First-principles data

Task: estimate the vdW-DF-cx result for a (11-20)-oriented surface of strontium bismuth oxide (SrBi2O6) (space group P-31m) (slab thickness = 11.1 Å).
Answer: CBM depth below vacuum 6.1 eV

Q: What does r²SCAN+D3(BJ)-ATM give for an ultrathin sheet of β-gallium(II) sulfide (2L)?
A: The CBM depth below vacuum is 3.8 eV.

Q: What does LDA give for a zincblende Si0.5Ge0.5(1 1 0) slab (H-passivated thin film, t = 7.9 Å)?
A: The CBM depth below vacuum is 3.2 eV.

Task: estimate the PBE result for the (010) surface of MgSiSb2 (space group Pna21) (4.5 Å film).
Answer: CBM depth below vacuum 4.2 eV

Q: What does PBE give for the (11-20) surface of GaAlNAs (space group R3m) (3.6 Å film)?
A: The CBM depth below vacuum is 3.6 eV.

Q: What does HSE06 give for an ordered Li2S0.5Se0.5(11-20) slab (space group R-3m) (slab thickness = 6.2 Å)?
A: The CBM depth below vacuum is 2.0 eV.

Task: estimate the PBE+D3(BJ) result for a (0 0 1)-oriented surface of germanium (Ge) (H-passivated thin film, t = 8.5 Å).
Answer: CBM depth below vacuum 3.6 eV

Task: estimate the PBEsol result for a theta-alumina(1 1 0) slab (slab thickness = 8.6 Å).
Answer: CBM depth below vacuum 3.4 eV
As measured, Al2O3 (phase not stated) has an electron affinity of 1.92 eV.

Q: What does HSE06@PBE give for a (1 0 0)-oriented surface of aluminum tantalate (AlTaO4) (space group I-4m2) (slab thickness = 3.8 Å)?
A: The CBM depth below vacuum is 2.8 eV.

Task: estimate the r2SCAN result for an ultrathin sheet of MoSeTe (remark: doubtful).
Answer: CBM depth below vacuum 3.6 eV

Task: estimate the HSE06 result for a GeSiN2O(0 0 1) slab (space group P21) (slab thickness = 9.6 Å).
Answer: CBM depth below vacuum 3.2 eV

Q: What does HSE06@PBE give for the (11-20) surface of CdZnSSe (space group R3m) (4.1 Å film)?
A: The CBM depth below vacuum is 3.5 eV.

Task: estimate the PBE result for the (11-20) surface of In3PAsSb (space group P3m1) (6.5 Å film).
Answer: CBM depth below vacuum 4.5 eV

Q: What does WC give for a GaBP2(11-20) slab (space group P3m1) (slab thickness = 5.3 Å)?
A: The CBM depth below vacuum is 5.2 eV.

Task: estimate the PBEsol result for the (11-20) surface of ScAlN2 (space group P3m1) (6.7 Å film).
Answer: CBM depth below vacuum 2.2 eV

Q: What does HSE03 give for a (11-20)-oriented film of ordered In0.5Al0.5P (thickness ≈ 8 Å, indexed as {110} in the underlying cubic cell, As substituted for the outermost P)?
A: The CBM depth below vacuum is 3.8 eV.

Task: estimate the PBEsol result for a (11-20)-oriented surface of scandium aluminum arsenide (ScAlAs2) (space group R-3m) (slab thickness = 3.8 Å).
Answer: CBM depth below vacuum 4.0 eV

Task: estimate the HSE03 result for an ultrathin sheet of GeSb2Se2Te2 (space group R3m) (1L) (remark: doubtful).
Answer: CBM depth below vacuum 5.4 eV

Q: What does PBEsol give for a zincblende gallium nitride(1 1 0) slab (space group F-43m) (slab thickness = 8.0 Å)?
A: The CBM depth below vacuum is 4.4 eV.
Measurements on GaN (P63mc) find an electron affinity of 4.1 eV.

Task: estimate the HSE06@PBE result for a sheet of InGaSeTe (space group R3m) (4 layers) (remark: doubtful).
Answer: CBM depth below vacuum 5.0 eV

Task: estimate the PBE0@PBE result for an ordered PbS0.5Se0.5(1 1 0) slab (space group P2/m) (slab thickness = 11.0 Å).
Answer: CBM depth below vacuum 3.6 eV

Q: What does LDA give for a wurtzite beryllium selenide(11-20) slab (space group P63mc) (slab thickness = 14.6 Å)?
A: The CBM depth below vacuum is 3.2 eV.

Task: estimate the PBE result for a (11-20)-oriented surface of magnesium zinc oxide (MgZn2O3) (space group P3m1) (slab thickness = 9.8 Å).
Answer: CBM depth below vacuum 4.0 eV

Task: estimate the PBEsol result for a (0 1 0)-oriented surface of calcium fluoride (CaF2) (space group Pnma) (slab thickness = 3.6 Å).
Answer: CBM depth below vacuum 1.6 eV

Q: What does PBEsol give for a phenacite-type germanium nitride(0001) slab (slab thickness = 4.6 Å)?
A: The CBM depth below vacuum is 5.8 eV.

Task: estimate the r²SCAN+D3(BJ)-ATM result for the (11-20) surface of ferroelectric LiTaO3 (space group R3c) (7.8 Å film).
Answer: CBM depth below vacuum 3.8 eV

Task: estimate the PBE+D3(BJ) result for an ordered Cd0.5Zn0.5O(11-20) slab (space group R3m) (slab thickness = 8.4 Å).
Answer: CBM depth below vacuum 4.6 eV

Q: What does r2SCAN give for an ordered Sn0.5Si0.5O2(0 1 0) slab (space group Cmmm) (slab thickness = 16.1 Å)?
A: The CBM depth below vacuum is 5.3 eV.

Q: What does PBEsol give for a (0 1 0)-oriented surface of copper indium aluminum oxide (Cu2InAlO4) (space group C2/m) (slab thickness = 4.6 Å)?
A: The CBM depth below vacuum is 4.3 eV.

Task: estimate the HSE06@PBE result for a rutile hafnium oxide(1 0 0) slab (slab thickness = 7.3 Å).
Answer: CBM depth below vacuum 3.1 eV
In the lab, HfO2 (phase not stated) shows an electron affinity of 2.7 eV.

Q: What does PBEsol give for a zincblende beryllium telluride(1 1 0) slab (slab thickness = 17.8 Å)?
A: The CBM depth below vacuum is 3.8 eV.

Task: estimate the PBE+D3 result for the (110) surface of SiO2 (space group I-4) (6.3 Å film).
Answer: CBM depth below vacuum 4.6 eV
In experiments on SiO2 (phase not stated), the electron affinity is 0.9 eV.